{"formula": "monoclinic YAuSnTe₃", "sg": "P2₁/m", "xc": "r2SCAN+rVV10", "calculated smallest direct gap [eV]": 1.04, "calculated band gap in the presence of spin-orbit coupling [eV]": 0.65}